Q: What does LDA give for LiH$_2$I (space group P2$_1$/m)?
A: The calculated VBM–CBM gap is 4.62 eV.

Q: What does r2SCAN give for Ga$_3$AlAsSb$_3$ (space group P3m1) (+2% biaxial strain in the (0001) plane)?
A: The calculated VBM–CBM gap is 0.00 eV.

Q: What does HSE06 give for Al$_3$Ga$_2$InAs$_6$ (space group P3m1)?
A: The calculated VBM–CBM gap is 1.40 eV.

Q: What does PBEsol give for Pd$_6$MnMg (space group I4mm)?
A: The calculated VBM–CBM gap is 0.00 eV.

Task: estimate the r2SCAN result for Mg$_2$SnCdTe$_4$ (space group I$\bar{4}$).
Answer: calculated VBM–CBM gap 1.11 eV

Task: estimate the HSE06 result for Pt$_3$Mg$_2$Si (space group R$\bar{3}$m).
Answer: calculated VBM–CBM gap 0.00 eV

Task: estimate the HSE06 result for RuSi$_2$ (space group P4/mmm).
Answer: calculated VBM–CBM gap 0.00 eV

Task: estimate the SOGGA result for SrMnNiGe2 (space group F222) (I-4m2 order).
Answer: calculated VBM–CBM gap 0.00 eV